First-principles data

| Crystal | Symmetry | Functional | Remark | Formation energy [eV per atom] |
|---|---|---|---|---|
| Ti₂Ta₃VC₄ | C2 | r2SCAN+SOC | - | -0.76 |
| Sr2PtAu | Amm2 | DFT (PBEsol) | - | -0.74 |
| BeHgSn₂As₄ | I4̄2m | DFT (PBEsol) | - | -0.07 |
| Ti2Au3 | P4/nmm | DFT (LDA) | doubtful: it includes the strain energy of another functional's geometry | -0.47 |
| ordered Hf₀.₅Zr₀.₂₅Ti₀.₂₅N | Pmmm | DFT (r2SCAN) | - | -1.90 |
| Ca₂ScTaO₆ | I4/m | AM05 | - | -3.29 |
| RbKSe6 | C2/m | DFT (LDA) | - | -0.35 |
| ordered Sn₂Se₁.₅S₁.₅ | P2/m | PET-MAD-S 1.6 (machine-learned potential) | doubtful: it includes the strain energy of another functional's geometry | -0.41 |
| ordered LiTa₀.₅Nb₀.₅O₃ | P1 | DFT (LDA) | doubtful: it includes the strain energy of another functional's geometry | -2.91 |
| SnGe₄Si₇ | P3m1 | DFT (PBEsol) | - | 0.06 |
| ordered SrHf₀.₅Zr₀.₅O₃ | I4/m | DFT (r2SCAN) | - | -3.62 |
| ordered Cs₀.₅Rb₀.₅LiTe | P4mm | AM05 | - | -1.03 |